1. IrAsTe in P213, neutral Ir-on-Te antisite, 48-atom cell: r2SCAN net spin magnetic moment per cell 1 Bohr magnetons, largest atomic spin magnetic moment 0.441 Bohr magnetons
2. tetragonal spinel GeCu$_2$O$_4$, Co incorporated on the Cu sublattice, substitution level 1/8: optPBE-vdW (remark: not the ground state; doubtful: the moment doesn't fit the electron count, so bands are partly filled on this k-mesh) net spin magnetic moment per cell 9.89 Bohr magnetons, largest atomic spin magnetic moment 2.614 Bohr magnetons
3. Rb$_3$AuI$_2$ in I4/mmm, neutral Rb vacancy defect (next to 1 Au and 5 I), 30-atom supercell: PBEsol+D3(BJ) net spin magnetic moment per cell 0.997 Bohr magnetons, largest atomic spin magnetic moment 0.333 Bohr magnetons
4. Cs$_3$AgF$_4$ in Immm, neutral Cs vacancy defect (6-fold site), 32-atom supercell: r²SCAN+D3(BJ)-ATM net spin magnetic moment per cell 1 Bohr magnetons, largest atomic spin magnetic moment 0.195 Bohr magnetons
5. Cd5Zn5S8Se2 in Cm, Bi substituting for Se (site 2 of 2), 1 in 4: r²SCAN+D3(BJ)-ATM (remark: doubtful) net spin magnetic moment per cell 0.333 Bohr magnetons, largest atomic spin magnetic moment 0.086 Bohr magnetons
6. Nb$_2$Mn$_3$Ge in R$\bar{3}$m, neutral Mn vacancy defect, 24-atom supercell: mBEEF (remark: doubtful) net spin magnetic moment per cell 19.2 Bohr magnetons
7. hexagonal Sb$_2$Te in P$\bar{3}$m1, Mn incorporated on the Sb sublattice (site 3 of 3), substitution level 1/24: HISS net spin magnetic moment per cell 4.667 Bohr magnetons, largest atomic spin magnetic moment 4.635 Bohr magnetons
8. BeCdSe$_2$ in P$\bar{4}$m2, neutral Cd vacancy defect, 32-atom supercell: rev-vdW-DF2 (remark: doubtful: the moment doesn't fit the electron count, so bands are partly filled on this k-mesh) net spin magnetic moment per cell 1.554 Bohr magnetons, largest atomic spin magnetic moment 0.185 Bohr magnetons